{"compound": "NbBr2I2", "space_group": "Immm", "method": "DFT-LDA", "computed largest eigenvalue gap in the neighborhood of the Fermi level [eV]": 0.724, "computed energy separation between the highest filled and lowest empty states [eV]": 0.724}
{"compound": "In7GaSe8", "space_group": "P3m1", "system": "neutral Ga interstitial, 48-atom cell", "method": "HSE06+D3(BJ)", "computed largest eigenvalue gap in the neighborhood of the Fermi level [eV]": 0.893, "computed energy separation between the highest filled and lowest empty states [eV]": 0.000}
{"compound": "MgCdZnTe3", "space_group": "Imm2, orthorhombic", "system": "Cl_Te (next to 2 Mg and 2 Zn), 1 of 15 replaced", "method": "HSE06 hybrid DFT", "computed largest eigenvalue gap in the neighborhood of the Fermi level [eV]": 2.162, "computed energy separation between the highest filled and lowest empty states [eV]": 0.000}
{"compound": "SiGe3C4", "space_group": "Cm, monoclinic", "system": "Sb_Si, 25% Sb-doped", "method": "DFT (PBEsol)", "computed largest eigenvalue gap in the neighborhood of the Fermi level [eV]": 1.956, "computed energy separation between the highest filled and lowest empty states [eV]": 0.000}
{"compound": "BaSrAl4O8", "space_group": "Imm2, orthorhombic", "system": "neutral V_O (site 1 of 3), 28-atom simulation cell", "method": "HSE06 hybrid DFT", "computed largest eigenvalue gap in the neighborhood of the Fermi level [eV]": 4.259, "computed energy separation between the highest filled and lowest empty states [eV]": 4.259}
{"compound": "SnPS3", "space_group": "P21/c, monoclinic", "method": "HSE06 hybrid DFT", "computed largest eigenvalue gap in the neighborhood of the Fermi level [eV]": 2.519, "computed energy separation between the highest filled and lowest empty states [eV]": 2.519}
{"compound": "Ba2AuN", "space_group": "R-3m, rhombohedral", "method": "DFT (PBEsol)", "computed largest eigenvalue gap in the neighborhood of the Fermi level [eV]": 0.457, "computed energy separation between the highest filled and lowest empty states [eV]": 0.457}
{"compound": "KNaPb2Br6", "space_group": "R3, rhombohedral", "system": "neutral Na_Pb (site 1 of 2), 30-atom simulation cell", "method": "DFT-LDA", "remark": "doubtful: the moment doesn't fit the electron count, so bands are partly filled on this k-mesh", "computed largest eigenvalue gap in the neighborhood of the Fermi level [eV]": 2.874, "computed energy separation between the highest filled and lowest empty states [eV]": 0.000}
{"compound": "BaSrAg2Te2F2", "space_group": "P4mm, tetragonal", "system": "Pb_Sr, 1 of 4 replaced", "method": "mTASK", "computed largest eigenvalue gap in the neighborhood of the Fermi level [eV]": 2.365, "computed energy separation between the highest filled and lowest empty states [eV]": 2.365}
{"compound": "pseudobrookite magnesium dititanate", "system": "Zr_Ti, 1 of 12 replaced", "method": "DFT (PBEsol)", "remark": "doubtful: the cell isn't fully relaxed", "computed largest eigenvalue gap in the neighborhood of the Fermi level [eV]": 2.900, "computed energy separation between the highest filled and lowest empty states [eV]": 2.900, "expt.": "undoped MgTi2O5 (Cmcm): band gap 3.6 eV (298 K)"}
{"compound": "K2H2AlOF5", "space_group": "Cmcm", "system": "In substituting for Al, 1 in 4", "method": "DD-PBE0", "computed largest eigenvalue gap in the neighborhood of the Fermi level [eV]": 11.20, "computed energy separation between the highest filled and lowest empty states [eV]": 11.20}
{"compound": "GaAl3PAs3", "space_group": "Amm2, orthorhombic", "method": "M06-SX", "computed largest eigenvalue gap in the neighborhood of the Fermi level [eV]": 2.188, "computed energy separation between the highest filled and lowest empty states [eV]": 2.188}